Computed values

Crystal	Symmetry	System	Theory	Remark	Result
Hf2RuRh(110)	Fm-3m, cubic	6.8 Å thick layer	HSE06 hybrid DFT	doubtful	electronic density of states near the Fermi level (within about 0.2 eV) 0.490 states/eV per atom
CeTeCl	-	(001) film, about 8 Å thick	r2SCAN meta-GGA	-	electronic density of states near the Fermi level (within about 0.2 eV) 1.769 states/eV per atom; degree of spin polarisation around E_F 100 %; largest on-site spin moment 1.013 μB
SrPuO4	R-3m, rhombohedral	-	HSE06 hybrid DFT	doubtful	electronic density of states near the Fermi level (within about 0.2 eV) 0.189 states/eV per atom; degree of spin polarisation around E_F 100 %
MnFe2Ni	P3m1	(11-20) surface, 6.1 Å film	r2SCAN meta-GGA	-	electronic density of states near the Fermi level (within about 0.2 eV) 0.708 states/eV per atom; degree of spin polarisation around E_F -58.62 %; largest on-site spin moment 4.202 μB
Nb3As2P(010)	Imm2, orthorhombic	5.1 Å thick layer	GAM	-	electronic density of states near the Fermi level (within about 0.2 eV) 0.915 states/eV per atom
SnAs	-	(110)-oriented film, with a thickness of about 12 Å	WC	-	electronic density of states near the Fermi level (within about 0.2 eV) 0.439 states/eV per atom
NbGa(001)	I4_1/amd, tetragonal	19.7 Å thick layer	DFT-LDA	-	electronic density of states near the Fermi level (within about 0.2 eV) 0.562 states/eV per atom
Ta3W2Mo2(100)	P-1, triclinic	8.1 Å thick layer	vdW-DF-cx	-	electronic density of states near the Fermi level (within about 0.2 eV) 0.814 states/eV per atom
Mo2CrRuN4(11-20)	P3m1, trigonal	5.6 Å thick layer	DFT-LDA	-	electronic density of states near the Fermi level (within about 0.2 eV) 0.631 states/eV per atom
MnFeNi2	Pmmm, orthorhombic	-	r2SCAN meta-GGA	not the ground state	electronic density of states near the Fermi level (within about 0.2 eV) 0.616 states/eV per atom; average electron speed at the Fermi level 4.228 10⁵ m/s; degree of spin polarisation around E_F -49.64 %; largest on-site spin moment 3.414 μB
SrMgZn	-	(001)-oriented film, approximately 8 Å thick, indexed in the unit cell of the ordered structure	optPBE-vdW	-	electronic density of states near the Fermi level (within about 0.2 eV) 0.799 states/eV per atom
TaW6	R-3, rhombohedral	-	r²SCAN+D3(BJ)	-	electronic density of states near the Fermi level (within about 0.2 eV) 0.349 states/eV per atom
ZrRh3Ge2(10-10)	P6_3/mmc, hexagonal	7.3 Å thick layer	DFT-LDA	-	electronic density of states near the Fermi level (within about 0.2 eV) 0.674 states/eV per atom
Ti4InC2P	P-6m2	(11-20) surface, 4.7 Å film	r2SCAN meta-GGA	-	electronic density of states near the Fermi level (within about 0.2 eV) 0.610 states/eV per atom
Ti2SnN	P6_3/mmc, hexagonal	-	r2SCAN meta-GGA	-	electronic density of states near the Fermi level (within about 0.2 eV) 0.718 states/eV per atom
PdGa3(100)	Cmcm, orthorhombic	6.8 Å thick layer	optB88-vdW	doubtful	electronic density of states near the Fermi level (within about 0.2 eV) 0.292 states/eV per atom
Ti3MoIr(001)	Cmcm, orthorhombic	4.4 Å thick layer	r2SCAN meta-GGA	-	electronic density of states near the Fermi level (within about 0.2 eV) 0.829 states/eV per atom
MgNbCo2(110)	P4/mmm, tetragonal	6.4 Å thick layer	HSE06 hybrid DFT	-	electronic density of states near the Fermi level (within about 0.2 eV) 0.449 states/eV per atom; degree of spin polarisation around E_F -4.59 %; largest on-site spin moment 1.644 μB
CaMg5Cu2(010)	Immm, orthorhombic	12.3 Å thick layer	HSE12s	doubtful	electronic density of states near the Fermi level (within about 0.2 eV) 0.548 states/eV per atom
HfNb2C3(10-10)	P-3m1, trigonal	8.3 Å thick layer	r²SCAN+SOC	-	electronic density of states near the Fermi level (within about 0.2 eV) 0.352 states/eV per atom
Ru(11-20)	R-3m, rhombohedral	4.0 Å thick layer	AM05	-	electronic density of states near the Fermi level (within about 0.2 eV) 1.528 states/eV per atom
Ni3Ge(001)	Pmmn, orthorhombic	8.6 Å thick layer	HSE06 hybrid DFT	-	electronic density of states near the Fermi level (within about 0.2 eV) 0.468 states/eV per atom
Cr4AuGaC2(11-20)	P-6m2, hexagonal	4.3 Å thick layer	r2SCAN meta-GGA	-	electronic density of states near the Fermi level (within about 0.2 eV) 0.412 states/eV per atom; degree of spin polarisation around E_F 44.48 %; largest on-site spin moment 2.981 μB
CaMgNi2In4	Amm2	(010) surface, 8.4 Å film	r2SCAN meta-GGA	-	electronic density of states near the Fermi level (within about 0.2 eV) 0.549 states/eV per atom